First-principles data

1. low-density a-InGaZnO₄ (ρ = 5.53 g/cm³), H atom (neighbours Zn at 1.60 Å (which has 3 O), Zn at 2.04 Å (5 O); nearest O at 2.55 and 2.73 Å) at interstitial H (charge -1; as H on metal; nearest metals Zn at 1.6 Å, Zn at 2.0 Å, Zn at 2.6 Å, Ga at 3.1 Å and Ga at 3.2 Å): HSE06 on r2SCAN geometries (remark: such values missed their lab check, which had only other elements; a learned potential made the glass; usually not the lowest form at this charge) nuclear quadrupole coupling constant C_Q of ²H 0.055 MHz, ηQ 0.31